Crystal & Symmetry & System & Method & Remark & Result \\
\hline
amorphous In-Ga-Zn oxide (In:Ga:Zn = 3:2:1) & - & O atom (bonded to 1 In, 2 Ga and 1 Zn; 3.57 Å from the defect) at an O vacancy holding one H (charge -1; as H on metal; the missing O was bonded to 2 In and 2 Ga; nearest metals Ga at 2.0 Å, In at 2.1 Å, In at 2.2 Å, Ga at 2.2 Å and In at 3.5 Å) & r²SCAN & such values missed their lab check; a learned potential made the glass; metals trap two of the electrons, and in HSE06 such forms are almost never as stable as charge +1 & C_Q (e²qQ/h) of ¹⁷O 4.62 MHz; quadrupolar asymmetry 0.38 \\
decomposition of surface-bound BCl3 to surface-bound BCl2 and Cl on Mo(321) with 23.4 coadsorbed B atoms per nm² & - & slab area 1.11 × 10⁻¹⁴ cm² per cell & rev-vdW-DF2 & not checked against measurements; the surface itself rearranges; the layer rearranges into a lower form than its reference; an adsorbed state may be short-lived; the layer has a lower arrangement that the search missed & reaction energy relative to isolated adsorbed species, without coadsorbate interactions -0.32 eV \\
Lu-substituted ZnO (P63mc, Zn-site dopant fraction 2.78%, dopant concentration 1.2×10²¹ cm⁻³) & - & periodically repeated neutral dopants, lattice constants fixed at the undoped r2SCAN values, no SOC & TASK on r2SCAN geometries & not checked against measurements & shift of the valence band maximum on doping, referenced to the host atomic cores -0.019 eV; retained spectral weight at the valence band maximum (VBM) 90 %; Lu-projected weight of the valence-band edge 0.1 %; shift of the conduction band minimum on doping, referenced to the host atomic cores -0.035 eV; unfolded weight at the conduction band edge E_c 99 %; fraction of the conduction band edge state on lutetium 1.7 % \\
monoclinic O2Zr & P21/c & point defect H(i), charge +1, C1 symmetry, atom: the defect's H, with 1 O and 1 Zr as neighbours & r²SCAN & - & highest single-atom vibrational wavenumber with all other atoms frozen 3413 cm-1; second-highest vibrational wavenumber from the single-atom partial Hessian (all other atoms frozen) 896 cm-1; Einstein wavenumber along the softest principal axis (all other atoms fixed) 728 cm-1 \\
gas-phase ion-pair formation e⁻ + SnMe3(Me-amd) → SnMe2(Me-amd)⁺ + CH3⁻ + e⁻ & - & Me-amd: N,N'-dimethylacetamidinato & PBE0-D3(BJ)//ωB97X-D3(BJ) & not checked against measurements & thermodynamic threshold (T = 0 K) 7.62 eV \\
one adsorbed cobalt atom at a step with a triangular microfacet (B type) on the (111) surface of rhodium & - & - & transition-state theory on PBEsol & the same calculation in r2SCAN+rVV10 missed its lab check on barriers & hop frequency per pathway along the bottom of the step at 25 °C 32000 s⁻¹; hop frequency per pathway along the bottom of the step at 100 °C 1.2e+06 s⁻¹; hop frequency per pathway along the bottom of the step at 250 °C 7.2e+07 s⁻¹; hop frequency per pathway along the bottom of the step at 400 °C 7e+08 s⁻¹ \\
Si42C10O64 model of amorphous silicon oxycarbide containing 9 at.% carbon and no hydrogen & - & one H2O molecule, at the bottleneck of one simulation cell, within a ring of 9 Si and 9 O, centered 2.36 Å from the nearest atom of the unperturbed glass, shortest contact H···O 1.71 Å & transition-state theory on r2SCAN+rVV10 & not checked against measurements; the glass is a bond-switching model; for the intact gas, which may also react with the glass; uncertain by an order of magnitude or more; a real film may be far more permeable & log₁₀[P/(mol m⁻¹ s⁻¹ Pa⁻¹)] (that cell, dilute gas, 200 °C) -16.1; log₁₀[P/(mol m⁻¹ s⁻¹ Pa⁻¹)] (that cell, dilute gas, 400 °C) -15.8; log₁₀[P/(mol m⁻¹ s⁻¹ Pa⁻¹)] (that cell, dilute gas, 900 °C) -15.3 \\
[WOF4(OH)]⁻ + HF = [WOF5]⁻ + H2O (aqueous) & - & - & DLPNO-CCSD(T)/CBS//B3LYP-D4 plus ωB97M-V/SMD solvation with no outer waters & not checked against measurements, and ωB97M-V/SMD's mean absolute error on binding constants is 8.1 log units & logarithmic equilibrium constant log K at 25 °C 2.9 \\
low-density amorphous structure of InGaZnO4 at 4.75 grams per cubic centimetre & - & Zn atom (bonded to 4 O; 3.61 Å from the defect) (the lower in coupling of 2 such) at interstitial H (charge +1; as a hydroxyl; nearest metals In at 2.6 Å, In at 2.6 Å, Ga at 2.8 Å, Zn at 3.4 Å and In at 3.5 Å) & HSE06 on r2SCAN geometries & such values missed their lab check; a learned potential made the glass & nuclear quadrupole coupling constant C_Q of ⁶⁷Zn -21.9 MHz \\
the reactant complex of the gas-phase protolysis TiBr4 + (CH3)2NNH2 → Ti(CH3N(CH3)NH)Br3 + HBr & - & singlet & PBE0-D3(BJ)//ωB97X-D3(BJ) & not checked against measurements & ΔH_298 with respect to the isolated reactants -65.7 kJ mol⁻¹ \\
β-ZrF4(100) slab & - & top Zr atom (originally bonded to 6 F) carrying 1 Me2amd (the surface has 1 F fewer; Me2amd = N,N'-dimethylacetamidinate), periodic surface cell, 1.54 nm² in area & r2SCAN+rVV10 & - & Bader charge on Zr 2.79 e; total ligand charge by Bader partitioning -0.41 e; outward relaxation of the Zr atom 0.08 Å; length of the shortest bond between Zr and a surface atom 2.07 Å; number of surface bonds retained by the Zr atom 5 \\
RuSi & Pm-3m & Al on Ru's site & r2SCAN + defect scattering theory & not checked against measurements & dρ_0/dc (c → 0) 3.59 μΩ cm per at.% \\